Within PBEsol on r²SCAN+rVV10 geometries, a shorted capacitor of tetragonal (P4mm) PbTiO3 (001) between Rh-ended RhAl(001) electrodes (17 cation planes thick, ending in TiO2, CsCl-type RhAl strained to fit the film, abrupt single-domain model) (remark: the same calculation in HSE06 missed its lab check; the electrode is strained by up to 7.8%; carriers spilled into the film in r2SCAN+rVV10, so barriers and fields reflect a pinned band edge, not the interface) is found to have a φBn at the interface where P points from the electrode into the film of 0.65 eV, an electron barrier height for polarization directed toward the interface of -0.31 eV, a p-type Schottky barrier with polarisation pointing away from the interface of 1.01 eV and a hole barrier height for polarization directed toward the interface of 1.96 eV.
the aqueous-phase reaction of In(OH)₂(NHInF(OH)(H₂O))(H₂O) with H₂O to give In(OH)₂(NH₂)(H₂O) and InF(OH)₂(H₂O) (undissociated molecules at 1 mol/L in pure water, no explicit solvent) was studied in DLPNO-CCSD(T)/CBS//B3LYP-D4 plus ωB97M-V/SMD solvation (remark: checked against only a few measurements), where its Gibbs free energy of reaction at 25 °C equals 5.0 kJ mol⁻¹.
the dissociation of adsorbed AlH₂F into adsorbed AlH₂ and F on the Al/Co-terminated CoAl(110) surface was studied in rev-vdW-DF2, where its Al-F separation at the saddle point for the dissociating bond equals 2.79 Å, its imaginary frequency of the transition state (magnitude, rigid slab) equals 96 cm⁻¹, its net atomic Bader charges summed over the adsorbate in the transition state equals -0.17 e and its ΔE_ZPE‡ for the forward reaction equals 0.00 eV.
a free-standing (010) film of 8 cation layers cut from monoclinic (P21/c) Hf0.5Zr0.5O2 (Hf and Zr in alternate planes, bare) was studied in r²SCAN+rVV10 (remark: not checked against measurements), where its cation interlayer distance d_1,2, counted from the higher-vacuum-level face equals 2.395 Å, its cation interlayer distance d_2,3, counted from the higher-vacuum-level face equals 2.648 Å, its cation interlayer distance d_3,4, counted from the higher-vacuum-level face equals 2.592 Å, its cation interlayer distance d_4,5, counted from the higher-vacuum-level face equals 2.615 Å, its cation interlayer distance d_5,6, counted from the higher-vacuum-level face equals 2.592 Å and its cation interlayer distance d_6,7, counted from the higher-vacuum-level face equals 2.644 Å.